DFT results

Calculations on Ti on Hf's site next to interstitial O in HfO2 (Pca21) (in its lowest form at each charge) with DD-r2SCAN (remark: not checked against measurements) yield a lowest principal value of the force dipole tensor at defect charge q = 0 (positive when it dilates the crystal) of 0.0 eV, an intermediate eigenvalue of the elastic dipole tensor in charge state 0 (positive for lattice expansion) of 5.6 eV and a P_1 in the 0 charge state (elastic dipole principal values ordered P_1 ≥ P_2 ≥ P_3, positive for dilatation of the crystal) of 9.5 eV.